Computed values

compound, symmetry, system, method, remark, result
SiP2O7, No. 176, H_i, HSE, -, transition level (+/-) above Ev 4.73 eV; transition level (+/-) below Ec 3.45 eV
andalusite-type Al2GeO5, -, "v_O, 4g (0.07, 0.14, 0)", r2SCAN with HSE06 band edges, "further charges may be stable; The perfect crystal gains by a distortion that a defect or a carrier set off in another calculation, so it is probably unstable at 0 K, and these numbers are for the undistorted form", "zero-phonon transition energy for electron capture by the q = +1 defect 3.05 eV; lattice reorganization energy λ (e⁻ capture, initial q = +1) 1.63 eV; mean phonon energy Eph for capture of an electron by the +1 charge state 59 meV; lower limit of the Huang-Rhys parameter for electron capture at q = +1 27.7; classical electron capture barrier ΔEb (initial charge +1) 0.31 eV; luminescence peak if a centre of charge +1 captures an electron radiatively 1.42 eV"
stephanite (Ag5SbS4), -, H_i, HSE, -, transition level (+/-) above Ev 1.28 eV; transition level (+/-) below Ec 0.28 eV
Heusler Fe2TiSn, No. 225, "v_Ti×, Ti-rich limit", r²SCAN, ends as Fe on Ti's site beside a vacancy of Fe, formation energy 1.20 eV
AgMoO2(PO4), P21/c, "Ag vacancy, site 4e at 0.08 0.21 0.13", r2SCAN with HSE06 band edges, further charges may be stable, "zero-phonon transition energy for electron capture by the q = 0 defect 2.48 eV; lattice reorganization energy λ (e⁻ capture, initial q = 0) 0.82 eV; mean phonon energy Eph for capture of an electron by the 0 charge state 63 meV; classical electron capture barrier ΔEb (initial charge 0) 0.84 eV; luminescence peak if a centre of charge 0 captures an electron radiatively 1.66 eV; spectral width of the emission at T = 300 K (e⁻ capture, initial q = 0) 0.58 eV"
Zn2TeSe, No. 156, v_Te, r2SCAN+rVV10 with HSE06 band edges, further charges may be stable, transition level (2+/0) above Ev 0.40 eV; transition level (2+/0) below Ec 1.10 eV
W2SeS3, Pm, "S on W's site, site 1b at 0.49 0.5 1.0, in the growth that favours it most", r2SCAN+rVV10 with HSE06 band edges, -, defect formation energy at mid-gap 4.23 eV
GaN, -, "Pd_i diffusion, doubly positive, unpaired electrons: 2", HSE, "If the spin changes on the way, to 0 unpaired electrons, the barrier in r2SCAN could be as low as 0.41 eV; If the spin changes on the way, to 0 unpaired electrons, the barrier in HSE06 could be as low as 0.44 eV; this method missed its lab check", activation energy for migration in the (0 0 1) plane 0.63 eV